Simulation summary

Formula; Space group; Case; Method; Result
RuBa2O5; I4mm, no. 107; -; DFT-r2SCAN; "largest shear thickness coupling k2 4.1 %; largest clamped film e31f 0.05 C/m²; largest harvesting figure 0.03 GPa"
BeHg3S4; I-42m, no. 121; electrons; HSE06 + SOC; "highest power factor over relaxation time (300 K) 1.5 ×10¹⁰ W/(m K² s); highest power factor over relaxation time (600 K) 4.1 ×10¹⁰ W/(m K² s); highest power factor over relaxation time (900 K) 7.3 ×10¹⁰ W/(m K² s)"